First-principles data

Within r²SCAN+rVV10//rev-vdW-DF2, the reaction MoO(CH3)Cl* → MoO(CH3)* + Cl* on Mo(110) (remark: the same calculation in rev-vdW-DF2 missed its lab check) is found to have an activation barrier from the adsorbed reactant of 0.22 eV.
pyridine adsorbed on Ru(0001), with a quarter layer of O in hcp hollows (2×2) (molecularly adsorbed at 0.99 per nm²) was studied in r²SCAN+rVV10, where its deformation energy of the surface equals 0.10 eV, its deformation energy of the adsorbate equals 0.02 eV, its interaction energy of the deformed adsorbate and surface equals -1.72 eV and its nonlocal dispersion term of the adsorption energy equals -0.45 eV.
Within ωB97X-D3(BJ), gaseous MoOCl(NEtMe)⁺ (doublet, cation of: chloro(ethylmethylamido)oxomolybdenum) is found to have a Hirshfeld charge on the Mo atom of 0.92 e, a Hirshfeld charge on the O atom of -0.22 e, a Hirshfeld charge on the Cl atom of -0.07 e, a Hirshfeld charge on the ethylmethylamido ligand of 0.36 e, a Hirshfeld spin population on the Mo atom of 1.07 and a Hirshfeld spin population on the O atom of -0.01.
NbF5 in #12 was studied in optB88-vdW//rev-vdW-DF2 (remark: not checked against measurements; has imaginary modes), where its harmonic free energy of formation at 200 °C (from solid Nb and F2 gas at 1 bar) equals -2.933 eV/atom, its harmonic free energy of formation at 300 °C (from solid Nb and F2 gas at 1 bar) equals -2.870 eV/atom and its harmonic free energy of formation at 400 °C (from solid Nb and F2 gas at 1 bar) equals -2.809 eV/atom.
Within DFT (r2SCAN), a gallium dopant on a zirconium site (GaZr) in ferroelectric orthorhombic ZrO2 (remark: this charge state isn't settled) is found to have a distance from the Ga atom to its nearest neighbour, O (charge -3) of 2.12 Å and a displacement of the Ga atom from the lattice site (charge -3) of 0.15 Å.
A Ga atom (bonded to 5 O; 3.97 Å from the defect) at an O vacancy (charge +2; the missing O was bonded to 1 In and 2 Ga; nearest metals Ga at 2.0 Å, Ga at 2.1 Å, In at 2.2 Å, Ga at 3.2 Å and In at 3.2 Å) in a-InGaO (In:Ga = 3:1) was studied in DFT (r2SCAN) (remark: not checked against measurements; a learned potential made the glass; without the cell's charged background, about 0.2 eV higher per unit of positive charge; with the core hole its sign may differ), where its initial-state Ga 1s binding-energy shift (relative to its element's mean in the defect-free film) equals -0.01 eV and its initial-state Ga 1s binding-energy shift (relative to the same atom without the defect) equals 0.20 eV.
Within scalar-relativistic r²SCAN, an isolated neutral Rb–Cd atom pair (most stable electronic state found within the spin-unrestricted approach) is found to have an expectation value of S² (0.7 Å apart) of 3.76, an expectation value of S² (0.8 Å apart) of 0.77, an expectation value of S² (0.9 Å apart) of 0.76, an expectation value of S² (1 Å apart) of 0.76, an expectation value of S² (1.1 Å apart) of 0.76 and an expectation value of S² (1.2 Å apart) of 0.76.
wurtzite-structure AlN with 8.33% of its cation sites occupied by Lu ((0001) film, equibiaxial strain +3%, one SQS realization, cell contents Al44Lu4N48) was studied in r²SCAN+rVV10 (remark: not checked against measurements), where its lattice constant a equals 3.251 Å and its lattice constant c equals 4.895 Å.
an isolated slab with 2 metal-atom layers built from bulk ferroelectric Pca21 HfO2 in the (001) orientation (polar axis [001], substitutions of 2 F for one O, 2 per side per 26 Å², surfaces named by the polarization before relaxation) was studied in r²SCAN+rVV10 (remark: not checked against measurements), where its energy of the crystal that it was cut from relative to the bulk monoclinic (P21/c) phase equals 44.8 meV per cation.
lanthanum-doped HfO2, monoclinic P21/c polymorph, 6.25% cation-site substitution, 1.56% of O sites vacant as compensation (epitaxially strained to the (001) plane of the polar phase at +2% biaxial strain, in its own lowest-energy orientation, single Hf30La2O63 SQS) was studied in DFT (PBEsol) (remark: not checked against measurements), where its shortest edge of the pseudocubic cell equals 5.145 Å, its middle edge of the pseudocubic cell equals 5.147 Å and its longest edge of the pseudocubic cell equals 5.364 Å.
Within DD-PBE0, oxygen vacancy in amorphous indium–gallium oxide (In:Ga atomic ratio 1:5) (180-atom cell, configuration 3) (remark: a learned potential made the glass; not checked against measurements) is found to have a transition level below conduction band (+2/0, between each charge's most stable site) of 0.37 eV.
the InClF2···SiH2ClF product complex formed by gas-phase ligand exchange between InF3 and SiH2Cl2 (2S+1 = 1) was studied in ωB97X-D3(BJ), where its Si-F distance (bond that the reaction forms) equals 1.62 Å and its Si-F Mayer bond order (bond that the reaction forms) equals 1.06.
Sn-substituted GaN (P63mc, Ga-site dopant fraction 6.25%, dopant concentration 2.7×10²¹ cm⁻³) (periodic dopants in charge state q = 0, undoped lattice parameters from r2SCAN, w/o SOC) was studied in DFT (r2SCAN) (remark: not checked against measurements; the Fermi level is uncertain), where its Fermi level above the conduction band edge equals 1.733 eV.
aqueous [SnF4(H2O)2] (octahedral, singlet) was studied in ωB97M-V/SMD//B3LYP-D4 with 12 explicit outer waters, where its total intrinsic atomic orbital charge on the outer waters equals 0.29 e.
ligand substitution in aqueous medium ([Ti(OH)4(H2O)2] + C4H6O6 ⇄ [Ti(C4H4O6)(OH)2(H2O)2] + 2 H2O) (ligand, in any protonation state: L-tartrate) was studied in r²SCAN-D4/SMD//B3LYP-D4 with no outer waters (remark: not checked against measurements, and ωB97M-V/SMD's mean absolute error on binding constants is 8.1 log units), where its log10 of the equilibrium constant at 25 °C equals 10.9.
The reaction O-Si(OEt)3* + H2O → O-Si(OH)(OEt)2* + EtOH (co-reactant's ligand exchange; following O-H* + Si(OEt)4 → O-Si(OEt)3* + EtOH; the grafted Si is bonded to one O of the surface) on amorphous SiO2 with 4.1 OH per nm² (1.45 nm² cell) was studied in RPBE//r²SCAN+rVV10 (remark: not checked against measurements; one patch of a glass that a learned potential made), where its adsorption energy before reaction (negative if bound) equals -0.04 eV, its reaction energy (from the separated reactants to the separated products) equals -0.14 eV, its reaction energy (from the separated reactants to the separated products, at the best site found) equals -0.33 eV, its reaction energy (from the separated reactants to the adsorbed products, before desorption) equals -0.02 eV and its desorption energy of the gaseous product equals -0.12 eV.
Within DFT (r2SCAN), Pca2₁ Hf0.5Zr0.5O2 with 3.12% Mg on cation sites, compensated by vacancies on 1.56% of O sites ((001) film, equibiaxial strain -2%, one SQS realization, cell contents Zr16Hf15MgO63) (remark: not checked against measurements) is found to have a mean static permittivity (at fixed strain) of 22.1, a static permittivity normal to the film (at fixed strain) of 24.6, a mean optical permittivity of 4.82, a static permittivity along the long axis a (at fixed strain) of 19.0, a static permittivity along b (at fixed strain) of 22.6 and a static permittivity along the polar axis c (at fixed strain) of 24.6.
Within ωB97X-D3(BJ), gaseous Ru(C2H4)(CO) (name: carbonyl(ethylene)ruthenium) (remark: a ground state's spin is unsure) is found to have a zero-point energy of 1.697 eV.
Within hybrid DFT (HSE06), technetium in an interstitial position (Tc_i) in diamond cubic Si in #227 (overall spin moment 0 μB when the defect charge is +1, 1 μB when it is 0) (remark: such values missed their lab check) is found to have an emission width at 0 K (electron capture at charge +1) of 0.05 eV and an emission width at 0 K (hole capture at charge 0) of 0.05 eV.
Within one-shot HSE06 on r²SCAN+rVV10 orbitals and geometries, a free-standing (001) film of 16 cation layers cut from rutile (P42/mnm) TiO2 (bare) (remark: this method missed its lab check; the k-mesh can miss a band edge) is found to have an ionisation energy (from the bulk band edge, mean of both faces) of 6.64 eV.
The reaction N (adatom) + Sb (top layer) → N (top layer) + Sb (adatom) (an adatom's exchange into the top layer) on clean Si(001)-(2×1) surface with Sb as the topmost atomic layer (surface supercell of 2.36 nm²) was studied in HSE06-D3(BJ)//r²SCAN+rVV10 (remark: not checked against measurements), where its reaction energy equals -2.20 eV.
[In(C2H2O2S)(H2O)4]+ in water (octahedral, singlet, ligand bound by 1 carboxyl O and 1 thiol S; ligand, in any protonation state: thioglycolate) was studied in ωB97M-V/SMD//B3LYP-D4 with 12 explicit outer waters, where its total intrinsic atomic orbital charge on the outer waters equals 0.49 e.
Within LDA on r²SCAN+rVV10 geometries, N(O) substitutional point defect at the 180° domain wall with (100) wall plane in FE orthorhombic Pca2_1 HfO2 (tetragonal motif maintained across the boundary, polar layers not offset, defect with charge -1 at (0.25, 0.75, 0.25) in the paraelectric parent cell, O site in 3-fold coordination, 51 Å² of boundary per defect, boundary motion via O ions shifting inside their own cation tetrahedra) (remark: not checked against measurements; depends on the cell's width) is found to have a barrier for the same area of wall without the defect of 0.316 eV.
The aluminum self-interstitial (Al_i) in AuAl in #11 (beta = 92°) was studied in PBEsol + dilute-defect thermodynamics (remark: not checked against measurements), where its effective formation energy at low temperature (stoichiometric crystal) equals 1.99 eV.
Within DFT (LDA), layered hexagonal (held flat) AlN with Sc on 41.7% of the cation sites (stress-free, one quasi-random Al28Sc20N48 cell) (remark: not checked against measurements) is found to have an energy relative to the wurtzite phase of -4.0 meV per formula unit.
CoSi thermal ALD (CpCo(CO)2 → Si2H6) on Co/Si-terminated CoSi(100) (doses: 10 Pa for 2 s then 100 Pa for 10 s, with 5 s purges) was studied in a mean-field microkinetic model on RPBE//rev-vdW-DF2 (worse than guessing on published processes) (remark: this model missed its lab check; growth from the precursor alone may be false; the model has no sink for the precursor's carbon, so any that stays limits growth; no growth of CoSi, with solid C favoured; that may be false, as this functional puts deposition too far uphill; not yet steady), where its net Co growth per cycle (100 °C) equals 0.00 atoms/nm² and its net Si growth per cycle (100 °C) equals 0.0062 atoms/nm².
the reaction SiClI3* → SiI3* + Cl* on Si-terminated C49-TiSi2(021) (axes a < c < b) was studied in r²SCAN+rVV10//rev-vdW-DF2 (remark: not checked against measurements; the surface itself rearranges; an adsorbate has partly split), where its reaction energy (each species adsorbed separately) equals -1.44 eV.
Within hybrid DFT (HSE06), Ni on Al's site in In3AlAs4 in P-43m (an ordered alloy) is found to have a distance from the Ni atom to its nearest neighbour, As (charge 0) of 2.37 Å, a displacement of the Ni atom from the lattice site (charge 0) of 0.02 Å, a distance from the Ni atom to its nearest neighbour, As (charge -1) of 2.42 Å and a displacement of the Ni atom from the lattice site (charge -1) of 0.14 Å.
interstitial carbon just below the silicon-terminated (10-12) surface of NbSi2 (C areal density 1.0 nm⁻², energetically preferred site in the top 2.15 Å of the solid) was studied in rev-vdW-DF2 (remark: a host atom moved far off its site), where its height of C above the clean surface's top atoms equals -1.23 Å, its distance from C to the nearest Si equals 1.86 Å and its Bader charge of C equals -2.24 e.
the O-site F dopant in a-InGaZnO4 (270 K/ps quench) (first shell of the O site before the defect is introduced: Ga at 1.82 Å, In at 2.14 and 2.32 Å) was studied in DFT (r2SCAN) (remark: a learned potential made the glass; not checked against measurements; one site in one model; in a larger cell the conduction band may take its electrons), where its transition level below conduction band (+1/-1) equals -0.99 eV.
a Si dangling bond back-bonded to three O atoms near the interface of SiO2 on Si0.75Ge0.25(001) strained to Si (3.6 Å into the amorphous SiO2 from interface 2, total charge 0, reaction: Si-H + HCl → Si-Cl + H2) was studied in RPBE + transition-state theory with a kT/h prefactor (remark: one path at one site in one model; not checked against measurements), where its log10 of the zero-point-corrected forward rate per second (at 125 °C) equals -4.6, its log10 of the zero-point-corrected forward rate per second (at 400 °C) equals 2.8, its log10 of the zero-point-corrected reverse rate per second (at 125 °C) equals -10.5 and its log10 of the zero-point-corrected reverse rate per second (at 400 °C) equals -0.7.
Within a collision-limit estimate on ωB97M(2)//PBE0-D3(BJ), the gas-phase reaction InMe2(NEt2) → InMe2 + NEt2 (remark: not checked against measurements) is found to have a log10 of an upper bound on the high-pressure rate constant in s⁻¹ (200 °C) of -9.8, a log10 of an upper bound on the high-pressure rate constant in s⁻¹ (300 °C) of -4.6 and a log10 of an upper bound on the high-pressure rate constant in s⁻¹ (400 °C) of -1.0.